We ran RPBE//rev-vdW-DF2 on the reaction C6H6* → cyclo[CCHCHCHCHCH]* + H* on Ru/Si-terminated CsCl-type RuSi(110) precovered with 14.4 Si per nm² (0.97 nm² cell) and found that its energy of the transition state relative to the gas-phase reactant is 1.58 eV.